DFT results

| Formula | Method | Remark | Thermochemical threshold at 0 K [eV] |
|---|---|---|---|
| gas-phase reaction e + WF2Cl → WFCl + F⁺ + 2e | PBE0-D3(BJ)//ωB97X-D3(BJ) | not checked against measurements; a ground state's spin is unsure | 23.10 |